[r²SCAN+rVV10] tetragonal KLiMgCl4 (space group I-4): E_f = -2.1 eV atom⁻¹
[r²SCAN] VWB4 (space group P6/mmm): E_f = -0.4 eV atom⁻¹
[r²SCAN] tetragonal NaAcVO4 (space group P4/nmm): E_f = -2.9 eV atom⁻¹
[r²SCAN] hexagonal lithium borohydride (space group P63): E_f = -0.3 eV atom⁻¹ [experimental value: LiBH4 (Pnma): formation enthalpy = -45 kcal/mol (298 K)]
[r²SCAN] tetragonal Fe3Pd (space group P4/mmm): E_f = 0.0 eV atom⁻¹
[HSE06] phase III sodium sulphate: E_f = -1.9 eV atom⁻¹ [experimental value: formation enthalpy = -2.0499 eV/atom (III, 298 K)]
[HSEsol] orthorhombic AgAuS (space group Cmcm): E_f = -0.1 eV atom⁻¹
[r²SCAN] monoclinic Ni3V2S6 (space group C2/m): E_f = -0.8 eV atom⁻¹
[r²SCAN+rVV10] tetragonal chromium oxide trifluoride (space group P42/mnm): E_f = -2.2 eV atom⁻¹
[PBEsol] trigonal ScTiTe2 (space group P-3m1): E_f = -0.9 eV atom⁻¹
[r²SCAN] orthorhombic Sr2MnRhO6 (space group Cmc21): E_f = -2.2 eV atom⁻¹
[r²SCAN] orthorhombic LaCo2Si3 (space group Cmcm): E_f = -0.6 eV atom⁻¹
[r²SCAN] K5CuO2I2 (space group Pbam): E_f = -1.4 eV atom⁻¹
[r²SCAN] hexagonal ScWRe2B2 (space group P-62m), no spin: E_f = -0.4 eV atom⁻¹
[r²SCAN+rVV10] Cs3As7 (space group P21/m), no spin: E_f = -0.5 eV atom⁻¹
[r²SCAN] triclinic Na3BiOsVO8 (space group P1): E_f = -1.8 eV atom⁻¹